{"formula": "GaBAsSb", "sg": "#25", "xc": "DFT (LDA)", "Voigt–Reuss–Hill shear modulus [GPa]": 55.62, "isotropic Young's modulus in the Voigt–Reuss–Hill (VRH) scheme [GPa]": 137.1}